## SrTiO3 in Pm-3m, cleavage on the (100) plane, cubic perovskite structure, cut between atomic planes 1.95 Å apart, with Sr and O outermost on one side and Ti and O on the other
r2SCAN meta-GGA results
remark: in r2SCAN the structure is unstable, or nearly so, even before it's strained; on a k-mesh that may miss the band edges
calculated band gap (at a rigid opening of 0.15 Å): 2.10 eV
calculated band gap (at a rigid opening of 0.3 Å): 1.95 eV
calculated band gap (at a rigid opening of 0.45 Å): 1.83 eV
calculated band gap (at a rigid opening of 0.6 Å): 1.74 eV
calculated band gap (at a rigid opening of 0.8 Å): 1.65 eV
calculated band gap (at a rigid opening of 1.05 Å): 1.58 eV

## SiC in F-43m, in uniaxial strain normal to (110), lateral lattice held
HSE06 on r2SCAN geometries results
remark: on a coarse k-mesh that may miss the band edges
band gap (at r2SCAN's highest stress): 0.95 eV

## CaO in Fm-3m, in shear on (110) along [1-10], other stresses relaxed
HSE06 on r2SCAN geometries results
remark: past the first instability in r2SCAN; on a coarse k-mesh that may miss the band edges
band gap (at r2SCAN's highest stress): 4.65 eV

## cadmium(II) telluride in F-43m, no. 216, fully relaxed (110)[1-10] shear deformation
r2SCAN meta-GGA results
remark: on a k-mesh that may miss the band edges
calculated band gap (at 0% shear strain): 1.16 eV
calculated band gap (at 1.4% shear strain): 1.14 eV
calculated band gap (at 3.5% shear strain): 1.10 eV
calculated band gap (at 7% shear strain): 1.04 eV
calculated band gap (at 10.5% shear strain): 0.98 eV
calculated band gap (at 14% shear strain): 0.92 eV